First-principles data

According to GGA-PBEsol, a nanosheet of germanium monosulfide (GeS) has a hole conductivity effective mass (directional harmonic mean) of 0.189 m_0 and an average two-dimensional elastic modulus E2D of 36.05 N/m.
According to rev-vdW-DF2, VWS2Se2 (P3m1, trigonal) (+1.2% biaxial strain parallel to (0001)) has a unit cell dimension a of 3.276 Å, a unit-cell edge length c of 12.40 Å, a calculated density of 6.581 g/cm3, an average nearest-neighbor distance of 2.438 Å, a shortest center-to-vertex distance in the W coordination polyhedron of 2.429 Å and a d_max from W to its first coordination shell of 2.549 Å.
At the TASK level, ordered Al0.5Ga0.5N (P3m1, trigonal) (uniaxial strain ∥ [1-100]: -1.5%) shows a hole conductivity effective mass (directional harmonic mean) of 0.610 m_0.
At the PET-OMat-S (machine-learned potential) level, BiNiCuAg (F-43m, cubic) shows a formation enthalpy of 0.29 eV atom⁻¹.
At the GGA-PBEsol level, ordered Sc0.5In0.25Al0.25N (P4/mmm, tetragonal) shows a calculated direct gap Eg,dir of 0.762 eV.
At the GGA-PBEsol level, Ni7Cu (Fm-3m, cubic) shows a bulk modulus B of 221 GPa.
At the PET-OMat-S (machine-learned potential) level, In3GaO6 (R32) (+2.25% biaxial strain in the (10-10) plane, other dimensions held) shows an E_strain of 12.84 meV per atom and a mean in-plane normal stress in the tension-positive convention of 6.965 GPa.
According to LDA, ordered W0.25Mo0.75S2 (Pm, monoclinic) has a formation enthalpy of -1.00 eV atom⁻¹.
At the GGA-PBE level, Tl2V3Sc3C2 (P-4m2, tetragonal) (+1% biaxial strain parallel to (110)) shows a mean density of states in a window of roughly ±0.2 eV centred on EF of 0.562 states/eV per atom, a spin polarization near EF of -0.79 %, a largest local spin magnetic moment μ_spin of 1.094 μ_B, an E_strain of 2.313 meV per atom and a mean in-plane normal stress in the tension-positive convention of 2.396 GPa.
According to r²SCAN+rVV10, a nanosheet of GeSc2Se4 (+1.5% equibiaxial in-plane strain) has an E_strain of 3.556 meV per atom and a mean in-plane 2D stress (positive = tensile) of 2.214 N/m.
According to r²SCAN, HfCe3O8 (C2/m, monoclinic) has a formation enthalpy of -3.68 eV atom⁻¹.
According to GGA-PBE, silver copper sulfide (AgCuS) (Cmcm, orthorhombic) (+3% biaxial strain parallel to (001)) has a lowest Γ-point phonon frequency excluding acoustic modes (imaginary reported as negative) of 40.84 cm-1.
At the r²SCAN level, a nanosheet of ordered HfSnS1.5Se2.5 shows a valence band maximum below the vacuum level of 6.26 eV.
According to PET-MAD-S 1.6+D3(BJ) (machine-learned potential), ordered K0.5Cs0.5Cl0.5I0.5 (P4/mmm, tetragonal) has an atomic volume of 45.2 Å³ per atom.
According to r²SCAN, stannite copper cadmium germanium selenide has an atomic volume of 23.1 Å³ per atom.
According to GGA-PBEsol, ordered Sn0.625Ge0.375 (P-43m, cubic) (ε_biax = +2.4% in the (001) plane, all other strains zero) has a mean density of states in a window of roughly ±0.2 eV centred on EF of 0.087 states/eV per atom, an E_strain of 10.79 meV per atom and a mean in-plane normal stress in the tension-positive convention of 2.368 GPa.